Computed values

## a-HfO2 with an OH site density of 6.7 sites/nm², reaction O-H* + HfCpCl3 → O-Hf(C5H5)Cl2* + HCl (HfCpCl3 = trichloro(cyclopentadienyl)hafnium) at a full inhibitor layer of butanethiol (bound by BuSH + OH* → C4H9S* + H2O; 3.3 per nm²), surface cell area 1.19 nm², p = 10 Pa
transition-state theory on rev-vdW-DF2//r2SCAN+rVV10 results
remark: not checked against measurements; from a constrained structure, not a true saddle; one patch of a glass that a learned potential made; with estimated vibrations
base-10 logarithm of the per-site net rate in s⁻¹ at 150 °C, assuming no competing reactions: -1.3
base-10 logarithm of the per-site net rate in s⁻¹ at 250 °C, assuming no competing reactions: -1.6
base-10 logarithm of the per-site net rate in s⁻¹ at 350 °C, assuming no competing reactions: -1.7

## bare W(110) slab, (cyclopentadienyl)tris(dimethylamido)hafnium adsorbed on a full inhibitor layer of butyltrihydroxysilane (bound by Si(nBu)(OH)3 → SiC4H11O3* + ½ H2; 5.4 per nm²), less one molecule per cell,, surface cell area 1.48 nm²
transition-state theory on r2SCAN+rVV10 results
remark: not checked against measurements; the reference layer relaxed to a lower form; with estimated vibrations
Arrhenius activation energy E_a,des for desorption of the intact molecule, T = 250 °C: 0.64 eV
log₁₀ of the Arrhenius prefactor for desorption of the intact molecule, in s⁻¹, at 250 °C: 19.1
log10 of the molecular desorption rate constant in s⁻¹ at 150 °C: 11.5
log10 of the molecular desorption rate constant in s⁻¹ at 250 °C: 12.9

## bare (100) face of TiN, reaction [C4H9S]* + GaCl3 → Cl* + [C4H9S]GaCl2 at a full inhibitor layer of butanethiol (bound by BuSH → C4H9S* + ½ H2; 5.6 per nm²), less one molecule per cell,, surface cell area 1.78 nm², p = 10 Pa
transition-state theory on r2SCAN+rVV10 results
remark: not checked against measurements; from a constrained structure, not a true saddle; the reference layer relaxed to a lower form; the top may be a constrained point on the way into the layer; with estimated vibrations
Arrhenius activation energy at 250 °C, relative to the adsorbed state: 0.59 eV
log10 of the pre-exponential factor for the reaction from the adsorbed state in s⁻¹ at 250 °C: 12.1
log10 k_fwd (k_fwd in s⁻¹, adsorbed reactant) at 250 °C: 6.4
log10 γ (γ = reaction probability per collision) at 250 °C: -5.9

## bare Ru(0001) slab, bis(ethylcyclopentadienyl)ruthenium adsorbed on a full inhibitor layer of p-toluidine (bound by toluidine → C7H8N* + ½ H2; 1.9 per nm²), surface cell area 1.57 nm², p = 10 Pa
transition-state theory on r2SCAN+rVV10 results
remark: not checked against measurements; with estimated vibrations
log10 of the equilibrium fractional coverage by the intact molecule at 250 °C, ignoring reactions: -6.7

## a-SiO2 with an OH site density of 4.1 sites/nm², HfCl4 adsorbed on a full inhibitor layer of octylphosphonic acid (bound by OctPO3H2 + OH* → PC8H18O3* + H2O; 4.1 per nm²), surface cell area 1.45 nm², p = 10 Pa
transition-state theory on rev-vdW-DF2//r2SCAN+rVV10 results
remark: not checked against measurements; one patch of a glass that a learned potential made; the slab has a lower form; with estimated vibrations
log10 of the equilibrium fractional coverage by the intact molecule at 250 °C, ignoring reactions: -9.3

## bare Cu(111) slab, reaction [C2H3O2]* + CoCp(CO)2 → [C2H3O2]Co(C5H5)(CO)* + CO (CoCp(CO)2 = dicarbonyl(cyclopentadienyl)cobalt) at a full inhibitor layer of acetic acid (bound by AcOH → C2H3O2* + ½ H2; 6.7 per nm²), less one molecule per cell,, surface cell area 1.48 nm², p = 10 Pa
transition-state theory on r2SCAN+rVV10 results
remark: not checked against measurements; its electronic state is in doubt; with estimated vibrations
Arrhenius activation energy at 250 °C, relative to the adsorbed state: 1.73 eV
log10 of the pre-exponential factor for the reaction from the adsorbed state in s⁻¹ at 250 °C: 12.6
log10 k_fwd (k_fwd in s⁻¹, adsorbed reactant) at 250 °C: -4.1
log10 of the reverse rate constant in s⁻¹ at 250 °C: 12.8
log10 γ (γ = reaction probability per collision) at 250 °C: -15.7